First-principles data

[transition-state theory on optB88-vdW//r2SCAN+rVV10] clean molybdenum (110) surface, reaction [C5H13O2Si]* + Mo(PhEt)2 → [C5H13O2Si]Mo(PhEt)* + PhEt (Mo(PhEt)2 = bis(ethylbenzene)molybdenum) at a full inhibitor layer of trimethoxy(propyl)silane (bound by Si(nPr)(OMe)3 → SiC5H13O2* + CH2O* + ½ H2; 2.0 per nm²), A = 1.54 nm², P = 10 Pa (remark: not checked against measurements; from a constrained structure, not a true saddle; with estimated vibrations): log10(net TOF / s⁻¹) at 150 °C, without competing reactions = -8.7, log10(net TOF / s⁻¹) at 250 °C, without competing reactions = -7.3, log10(net TOF / s⁻¹) at 350 °C, without competing reactions = -6.4
[r2SCAN with semicore states] non-crystalline InGaZnO4, In atom (bonded to 5 O at 2.10 to 2.21 Å), sample 5, generated by quenching, no defect introduced (remark: such values missed their lab check, which had only other elements; a learned potential made the glass): ¹¹⁵In nuclear quadrupole coupling constant (C_Q) = 142 MHz
[DFT (LDA)] polar Pca2₁ phase of HfO2 with 3.12 cat.% Sc and H on 1.56% of anion sites, fully relaxed, single Hf31ScO63H SQS (remark: not checked against measurements): cell length a = 5.177 angstrom, b = 4.976 angstrom, lattice parameter c = 4.999 angstrom
[DFT-PBEsol] α-quartz germanium dioxide in P3121, trigonal, H hopping between interstitial positions, path: the lowest for long-range travel, charge +1 (remark: a rival form or path lies close; not checked against measurements): lowest eigenvalue of the saddle-point elastic dipole tensor relative to the orientation-averaged ground state (positive for lattice expansion) = -2.8 eV, intermediate principal component of the activation elastic dipole, saddle point minus orientation-averaged ground state (positive if it expands the crystal) = -0.2 eV, ΔP_max, largest principal elastic dipole of the transition state after subtracting the orientation-averaged ground-state dipole (positive for dilatation of the crystal) = 1.5 eV
[DFT-HSE06] interstitial H in amorphous Ga-Zn oxide (Ga:Zn = 2:1), 168-atom sample no. 2, Fermi level at the conduction band minimum, against ½H2 (remark: a learned potential made the glass; the activation energy is too high, to judge by measurements): E_f + Em (lowest formation energy, long-range migration barrier), q = +1 = 0.67 eV
[ωB97M-V//ωB97X-D3(BJ)] the gas-phase dissociative electron attachment e⁻ + TeH(NMe2) → TeH + NMe2⁻ (remark: not checked against measurements): reaction threshold energy from thermochemistry at 0 K = 1.15 eV
[r2SCAN-D4//PBE0-D3(BJ)] gas-phase reaction PdMe2(cod) → PdMe2 + cod, cod: 1,5-cyclooctadiene (remark: not checked against measurements): bond dissociation energy at 298 K (as an enthalpy) = 178.8 kJ/mol
[r2SCAN+rVV10] polar orthorhombic (Pca21) Hf0.5Zr0.5O2 with Gd on 6.25% of the cation sites and compensating vacancies on 1.56% of the O sites, (111) film at +3% biaxial strain, one quasi-random Hf15Zr15Gd2O63 cell: effective number of nearest neighbors of O = 3.3, mean bond distance of O to its bonded neighbours = 2.151 angstrom
[DFT-r2SCAN] diamond-cubic Ge in Fd-3m, B on Ge's site next to N on Ge's site, at the measured lattice, charge 0, atom: B with 3 Ge at 2.07 to 2.08 Å, part of the defect: QTAIM atomic charge of B in the ground state = -0.25 e
[DFT-r2SCAN] low quartz (silica), interstitial N, μ_tot(q = -2) = 1 μB, μ_tot(q = -3) = 0 μB, q = -2 in a metastable atomic configuration (remark: one charge is never the lowest (negative U); an unsure charge correction; such values missed their lab check): Franck–Condon energy EFC in final charge state -2, from the ground-state geometry of initial charge state -3 = 1.34 eV, Franck–Condon energy EFC in final charge state -3, from the ground-state geometry of initial charge state -2 = 2.38 eV
[rev-vdW-DF2 with spin-orbit coupling] a bilayer of α-In2Se3-type In2S3 (fourfold side up) on α-In2Se3-type In2S3 (fourfold side down) in AbBcA BaCcB stacking, sites lettered from the bottom, anions in capitals, doped by two symmetric gates, carriers at 300 K, atoms held fixed (remark: not checked against measurements; rough if the carriers fill a light pocket): electron chemical potential referenced to the valence band maximum (VBM) at a hole density p2D = 3×10¹³ cm⁻² = 33 meV, electron chemical potential referenced to the valence band maximum (VBM) at a hole density p2D = 1×10¹³ cm⁻² = 64 meV, electron chemical potential referenced to the valence band maximum (VBM) at a hole density p2D = 0.3×10¹³ cm⁻² = 96 meV, EF − EC at n = 0.3×10¹³ cm⁻² = 34 meV, EF − EC at n = 1×10¹³ cm⁻² = 102 meV, EF − EC at n = 3×10¹³ cm⁻² = 282 meV
[r2SCAN+rVV10] pristine Si(100) in the p(2×2) asymmetric-dimer structure, etch step CH2F2(g) → CH2F (on 1 Si) + F (on 1 Si) (CH2F2 breaking its C-F bond), 1.18 nm² supercell: ΔZPE‡ (relative to the adsorbed state) = -0.05 eV, ZPE correction to the transition-state energy relative to the separated reactants = -0.03 eV, ZPE correction to the reactant adsorption energy = 0.02 eV, ZPE correction to the reaction energy (separated reactants → product) = -0.01 eV
[r2SCAN on r2SCAN+rVV10 geometries] Ir(111)-(2×2) with 0.25 ML of O in fcc sites, surface Ir atom (bonded to 9 Ir, and to C and Mo of the adsorbate; 1.0 Å below the adsorbate-free surface's top heavy atom; one of 3 alike) beside reacted Mo(CO)6 (split into C5MoO5 (on Ir and O) and CO (on Ir)), adsorbate coverage of 0.98 per nm² (remark: other products may be lower): atoms-in-molecules (AIM) charge on Ir in the ground state = -0.06 e, final-state partial charge on Ir from Bader analysis, including the charge of the core hole = -0.21 e, range of initial-state Ir 4f7/2 core-level shifts among like atoms (max − min) = 0.34 eV
[DFT-HSE06] ordered Hf0.5Zr0.5O2 in Pc, monoclinic, Cu on the Hf site, polar orthorhombic phase, Hf and Zr in alternate (001) planes, charge +2, spin 3/2, about C1 symmetry, nucleus: O with 1 Zr at 2.22 Å, 1 Hf at 2.25 Å and 1 O at 2.50 Å, with the most spin (remark: a lower, rearranged state exists): ¹⁷O isotropic hyperfine coupling constant = -16.4 MHz, ¹⁷O anisotropic hfi parameter (A∥ − a)/2 = -43.2 MHz, eQV_zz/h at the ¹⁷O nucleus = -15.3 MHz, EFG asymmetry parameter η = 0.10, Voronoi spin population of the atom = 0.920 electrons, atomic s spin population ρs (PAW sphere) = 0.013 electrons
[HSE06 (partly with r2SCAN force constants) + T-matrix and Boltzmann transport] beta-Ga2O3 in C2/m, interstitial F, charge -1, no free-carrier scattering, 1e20 defects/cm³, 300 K, relaxation-time approximation (remark: the same calculation in r2SCAN missed its lab check on dopants that give free carriers; the defect's scattering is probably a little low): phonon frequency at 50% cumulative lattice thermal conductivity = 2.1 THz, phonon mean free path ℓ at which the normalised accumulated κ is 50% = 78 nm
[DD-PBE0 on r2SCAN geometries] an extra Ir atom in amorphous HfSiO4, charge +1, mean over cells (remark: not checked against measurements; a learned potential made the glass): migration barrier over 10 Å from the lowest-energy site = 2.45 eV